Calculated properties

Q: What does r²SCAN+rVV10 give for tetragonal HfO<sub>2</sub>:Y,Nb (P42/nmc, 6.25% Y and 6.25% Nb relative to all cations) (film constrained in plane to the (001) net of the polar phase, biaxially strained by 0%, own lowest-energy orientation, alloy modeled by one Hf<sub>28</sub>Y<sub>2</sub>Nb<sub>2</sub>O<sub>64</sub> SQS) (remark: not checked against measurements; the tetragonal cell is distorted, and is tetragonal only on average)?
A: The mean optical permittivity is 4.77.

Q: What does ωB97M-V//ωB97X-D3(BJ) give for the gas-phase reaction MoOF4 + Si(OH)(OSiH3)3 → MoO(OSi(OSiH3)3)F3 + HF (second reactant: a molecular model of a lone silanol; surface modeled: silica)?
A: The Eckart tunneling factor at the highest transition state (100 °C) is 1.5, the Eckart tunneling factor at the highest transition state (200 °C) is 1.3, the Eckart tunneling factor at the highest transition state (300 °C) is 1.2 and the Eckart tunneling factor at the highest transition state (400 °C) is 1.1.

Task: estimate the HSE06 ΔSCF on r²SCAN+rVV10 geometries result for a C atom (in C7H18NSi, which has no bond to the surface; bonded to 2 H, N and C; one of 2 alike) of reacted trimethyl(pyrrolidino)silane (turned into C7H18NSi (with H from the slab, with no bond to the surface)) on amorphous SiO<sub>2</sub> bearing 4.1 OH groups per square nanometer (coverage = 0.69/nm2) (remark: not checked against measurements; one small patch, and a learned potential made the glass; the surface is metastable, as it has a lower form; other products may be lower).
Answer: core-level C 1s binding-energy shift (relative to C bonded to 2 H, N and C in gaseous SiMe3(NC4H8)) 0.74 eV

Task: estimate the RPBE on r²SCAN geometries result for V<sub>Nb</sub> migration in Nb<sub>4</sub>N<sub>3</sub> (I4/mmm) (self-diffusion, rich conditions limited only by precipitation of the pure elements or spontaneous vacancies, not by secondary compounds) (remark: the same calculation in r2SCAN missed its lab check; diffusion in real samples may be far faster).
Answer: activation energy of diffusion with equilibrium vacancies (Nb-rich) 4.37 eV and activation energy of diffusion with equilibrium vacancies (N-rich) 3.00 eV

Q: What does LAK + Boltzmann transport with a constant relaxation time give for W (at the r2SCAN equilibrium geometry) (remark: the same calculation in r2SCAN missed its lab check on Hall coefficients for a constant mean free path; the mean Hall coefficient's sign depends on the scattering that is assumed)?
A: The ordinary weak-field Hall coefficient at 295 K (negative if electron-like) is -0.384 ×10⁻¹⁰ m³/C.

Task: estimate the scalar-relativistic r²SCAN result for a pair of neutral Be and Ne atoms in vacuum (lowest-lying electronic state obtained).
Answer: highest occupied orbital energy (0.25 Å apart) -3.76 eV, highest occupied orbital energy (0.3 Å apart) -3.73 eV, highest occupied orbital energy (0.35 Å apart) -3.72 eV, highest occupied orbital energy (0.4 Å apart) -3.19 eV, highest occupied orbital energy (0.45 Å apart) -2.33 eV and highest occupied orbital energy (0.5 Å apart) -3.93 eV

Task: estimate the ωB97M-V//r²SCAN+rVV10 result for the reaction Hf(NEtMe)4 → Hf(NEtMe)3* + NEtMe* (opening one of the surface's Si-Si bonds; Hf(NEtMe)4 = tetrakis(ethylmethylamido)hafnium) on Si(100) (2×1) reconstructed surface with every dimer atom capped by one H (slab cell with a surface area of 1.18 nm²) (remark: not checked against measurements).
Answer: reaction energy (from the separated reactants to the adsorbed products, with the surface annealed) -0.48 eV

Task: estimate the RPBE on rescaled r²SCAN geometries result for a substrate-free layer, 3.14 nm thick, parallel to the (100) plane of IrAl (Pm-3m) (thickness 21 atomic layers, two Al-terminated surfaces, T = 300 K, I ∥ [011]) (remark: not checked against measurements).
Answer: ballistic conductance per width 14.9 G₀/nm, ballistic conductance per cross-sectional area 0.362 ×10¹⁵ S/m², ratio to the bulk's ballistic conductance per area 1.13, ratio to the bulk's conductivity (at the same constant relaxation time) 0.953 and share of the ballistic conductance in the majority spin channel 56 %

Task: estimate the DFT (r2SCAN) result for an O atom (bonded to 1 In and 3 Zn; to 2 In and 2 Zn without the defect; 3.06 Å from the defect) at an O vacancy (charge +2; the missing O was bonded to 1 In and 3 Zn; nearest metals Zn at 2.3 Å, Zn at 2.3 Å, Zn at 2.5 Å, In at 2.5 Å and Zn at 3.0 Å) in amorphous InZnO_x (In/Zn = 1/1) (remark: such values missed their lab check; a learned potential made the glass).
Answer: quadrupole coupling C_Q of ¹⁷O 2.05 MHz and field-gradient asymmetry η 0.77

Task: estimate the PBEsol ΔSCF on r²SCAN+rVV10 geometries result for a C atom (bonded to 3 H and C) of intact adsorbed butanal on amorphous Si3N4 with 4.3 NH2 and 4.3 NH per nm² (coverage 0.86 per nm²) (remark: its lab check passed, but had no case like this; one small patch, and a learned potential made the glass; the surface is metastable, as it has a lower form; at best metastable, as a reacted form is lower).
Answer: core-level C 1s binding energy (from the vacuum level of the adsorbate-free surface, calibrated to one measured line) 289.67 eV

Task: estimate the transition-state theory on r²SCAN+rVV10 (no better than guessing on published processes) result for the initial uptake of MoO2Cl2 with no inhibitor on Si(110), with one H on each top Si atom versus amorphous HfO2 with 6.7 OH per nm² (precursor supplied at 10 Pa) (remark: this method missed its lab check on sticking probabilities; first steps on ideal surfaces, not a film's selectivity; one patch of a glass that a learned potential made; this approach missed its lab check on selectivity; uptake on H-terminated Si(110) is rough).
Answer: log10 of the uptake rate on H-terminated Si(110) over that on HfO2 (250 °C) -10.6, log10 of the uptake rate on H-terminated Si(110) over that on HfO2 (400 °C) -9.2 and log10 of the uptake rate on H-terminated Si(110) over that on HfO2 (550 °C) -8.2

Task: estimate the PBEsol on r²SCAN+rVV10 geometries result for TiO<sub>2</sub> in the rutile structure with Al on 1 of the Ti sites and H on 1 of the interstitial sites in 8 formula units (+2% biaxially strained (110) film, most favorable arrangement found, P1 structure, a ≤ b in the ideal rutile setting) (remark: not checked against measurements).
Answer: mean Born effective charge of O along a -2.71 e, mean Born effective charge of O along b -2.74 e, mean Born effective charge of O along c -3.24 e, mean Born effective charge of H along a 0.66 e, mean Born effective charge of H along b 0.59 e and mean Born effective charge of H along c 0.50 e